DFT results

Q: What does PBEsol give for SmNiO3 in Pm-3m (started as P4/mmm) (remark: doubtful: the cell's symmetry or starting geometry may have kept it from a lower structure)?
A: The energy relative to the Pm-3m structure is 0.00 meV/atom.

Q: What does HSE06 give for PdPt4Ni3 in I4/mmm?
A: The net moment is 0.62 μB per atom.

Q: What does PBEsol+U give for Ag4NpO5 (silver neptunium oxide) in I4/m?
A: The volume is 14.2 Å³ per atom.

Task: estimate the HSEsol result for Sc2Ni2Se7 in Fd-3m.
Answer: calculated band gap 0.00 eV

Q: What does HSE06 give for BaAgAl2 in R-3m (on the lattice of BaAgZn2)?
A: The density of states within about 0.2 eV of the Fermi level is 0.745 states/eV per atom and the mean Fermi velocity is 4.087 10⁵ m/s.

Task: estimate the LAK result for NaBaHgBi intermetallic in F-43m.
Answer: calculated band gap 0.97 eV

Task: estimate the r2SCAN result for ScCuPb in P-62m (+1.6% biaxial strain in the (10-10) plane, other dimensions held).
Answer: mean distance to the nearest neighbour 2.821 Å, shortest distance from Pb to its first shell of neighbours 2.722 Å and longest distance from Pb to its first shell of neighbours 3.014 Å

Q: What does r2SCAN+rVV10 give for NbAu intermetallic in P4/mmm?
A: The density of states within about 0.2 eV of the Fermi level is 0.751 states/eV per atom and the mean Fermi velocity is 5.728 10⁵ m/s.

Task: estimate the HISS result for Na2UO3 (sodium uranium oxide) in C2/m.
Answer: largest spin moment on one atom 1.640 μB

Task: estimate the GLLB-SC result for Ba5Se4Te in I4/m.
Answer: hole mass (harmonic mean over directions) 0.566 m_e

Task: estimate the PBEsol+DMFT result for ZrMnPt2 intermetallic in Pmmm (-0.5% (001) biaxial strain) (remark: not the ground state).
Answer: largest lasting moment of a d shell in the paramagnet 2.935 μB and largest instantaneous moment of a d shell 3.250 μB

Task: estimate the r2SCAN result for VW2Si6 (vanadium tungsten silicide) in Immm (+1.6% axial strain in the [100] direction).
Answer: longest distance from V to its first shell of neighbours 2.572 Å and mean transverse strain -0.416 %

Q: What does PBEsol give for BiSbS3 in C2/m?
A: The mean distance from the S site to its first shell of neighbours is 2.795 Å.

Task: estimate the HSE06 result for PuTl3 intermetallic in Pm-3m (+4.5% (111) biaxial strain).
Answer: density of states within about 0.4 eV of the Fermi level 0.638 states/eV per atom, largest spin moment on one atom 5.569 μB, energy relative to the unstrained cell -81.93 meV/atom and mean in-plane stress, positive in tension 2.257 GPa

Task: estimate the PBEsol result for Hg8Cd2SeS5Te4 in Cm (on the lattice of Pb8Cd2SeS5Te4).
Answer: mean distance to the nearest neighbour 2.623 Å and mean distance from the Hg site to its 6 nearest neighbours 3.048 Å

Q: What does PBEsol give for RhSn in C2/m?
A: The calculated band gap is 0.00 eV.

Task: estimate the LAK result for Au5NiSb in P4/mmm.
Answer: density of states within about 0.2 eV of the Fermi level 0.491 states/eV per atom

Q: What does MACE-MPA-0 (machine-learned potential) give for Sr2CaNbO6 (strontium calcium niobium oxide) in C2/m?
A: The lowest optical phonon at the zone centre (negative if imaginary) is -73.28 cm⁻¹.

Q: What does SevenNet-0 (machine-learned potential) give for CMn2 in P-3m1?
A: The shear modulus (Hill average) is 79.56 GPa, the Young's modulus (Hill average) is 215.2 GPa, the elastic constant C11 is 345.9 GPa, the elastic constant C12 is 138.6 GPa, the elastic constant C13 is 223.8 GPa and the elastic constant C33 is 358.2 GPa.

Q: What does PBEsol give for In2AlN3 in Cm?
A: The lattice constant a is 12.51 Å, the lattice constant b is 3.377 Å, the lattice constant c is 8.066 Å, the density is 6.037 g/cm³, the mean distance to the nearest neighbour is 1.996 Å and the β of the conventional cell is 105.3 °.

Q: What does r2SCAN give for Hg6S3Se2Te in R3m?
A: The volume is 28.8 Å³ per atom.

Q: What does LDA give for CdHg4Se2Te3 in I-4m2?
A: The lowest optical phonon at the zone centre (negative if imaginary) is 18.07 cm⁻¹.

Q: What does r2SCAN give for a freestanding sheet of As5P (+3% in-plane biaxial strain) (remark: doubtful: it relaxed to a cell whose proportions differ from the given one's by over 8%)?
A: The ionization potential is 5.01 eV.

Task: estimate the GW (G0W0@PBEsol) result for B2 RuSi (remark: doubtful: the k-mesh, or the interpolation on it, may be too coarse).
Answer: density of states within about 0.2 eV of the Fermi level 0.083 states/eV per atom